Computed values

formula	space group	case	functional	remark	result
amorphous indium gallium oxide with an atomic In:Ga ratio of 1:5	-	O atom (bonded to 1 In and 2 Ga; 2.72 Å from the defect) at interstitial H (charge -1; as H on metal; nearest metals Ga at 1.7 Å, Ga at 1.8 Å, Ga at 2.3 Å, Ga at 2.8 Å and In at 3.3 Å)	r2SCAN	such values missed their lab check; a learned potential made the glass; usually not the lowest form at this charge	NQCC C_Q for ¹⁷O 6.42 MHz; asymmetry ηQ of the quadrupole coupling tensor 0.15
HI adsorbate on a hydroxylated TiO₂(001) anatase surface with a terminal OH coverage of 4.7 per nm²	-	coverage 0.78 per nm², reacted: split into I (on Ti) and H (on O), 1 I-H bond opened	RPBE-D3//r²SCAN+rVV10	not checked against measurements; the real surface's reconstruction is left out; other products may be lower	reactive adsorption energy from the gas (negative if exothermic) -0.69 eV
amorphous gallium zinc oxide with an atomic Ga:Zn ratio of 2:1	-	Ga atom (neighbours O at 1.84, 1.85, 1.88 and 1.90 Å; nearest metal Ga at 3.19 Å; 4.5 Å from the defect) at an O vacancy (charge +1; the missing O was bonded to 2 Ga and 1 Zn; nearest metals Ga at 1.5 Å, Zn at 2.3 Å, Ga at 2.4 Å, Ga at 3.0 Å and Ga at 3.1 Å)	r2SCAN	a learned potential made the glass; this form is never the stable one in HSE06	s-projected atomic spin population (PAW sphere) 0.003 electrons; p-electron spin moment of the atom within its PAW sphere 0.003 electrons; d spin density integrated over the atom's PAW sphere 0.001 electrons
amorphous InGaZnO4	-	In atom (bonded to 6 O at 2.04 to 2.45 Å), defect-free, quenched sample 4	r2SCAN	such values missed their lab check, which had only other elements; a learned potential made the glass	¹¹⁵In NQCC (C_Q) 74 MHz; asymmetry ηQ of the quadrupole coupling tensor 0.75
the gas-phase dissociative electron attachment e⁻ + RuCl2(OH) → RuCl(OH) + Cl⁻	-	-	r²SCAN-D4//ωB97X-D3(BJ)	not checked against measurements; a ground state's spin is unsure	thermochemical reaction threshold ΔE(0 K) -0.55 eV
MgO	Fm-3m	vacancy of Mg next to interstitial H, charge 0, spin 1/2, about C4v symmetry, nucleus: Mg with 6 O at 2.01 to 2.23 Å, 2.23 Å from the atom with the most spin	r²SCAN on HSE06 geometries	HSE06, which gave the structure, may spread the hole too far; the isotropic part lacks core polarization	isotropic hyperfine constant a(²⁵Mg) 4.39 MHz; dipolar hyperfine constant b(²⁵Mg) with A∥ = a + 2b -0.61 MHz
uncovered (111) face of CoSi₂ with a terminal silicon–cobalt–silicon trilayer	-	C atom (bonded to 3 H and C; one of 4 alike) of intact adsorbed Si(OEt)4, surface concentration Γ = 0.91 nm⁻²	PBEsol ΔSCF on r²SCAN+rVV10 geometries	not checked against measurements; the hole is probably overscreened in this small cell	core-level C 1s binding-energy shift (relative to C bonded to 3 H and C in gaseous Si(OEt)4, after adding the adsorbate-free surface's work function) -0.13 eV
the reaction CH2OH* → CHOH* + H* on Si-terminated TaSi2(10-12)	-	-	harmonic transition-state theory on optB88-vdW//rev-vdW-DF2	the same calculation in rev-vdW-DF2 missed its lab check on barriers; the surface itself rearranges	log₁₀(k_−1/s⁻¹), reverse step, per site with θ = 1 for each reacting adsorbate, T = 300 °C 6.8